Task: estimate the DFT-r2SCAN result for ordered In0.5Al0.5N [P3m1, no. 156].
Answer: transverse acoustic velocity vT in polycrystalline form 3.876 km s⁻¹ and elastic-constant Debye temperature TD 548.5 K

Task: estimate the DFT-PBEsol result for Pd2Ge [P63/mmc, no. 194].
Answer: average volume per atom 15 Å³/atom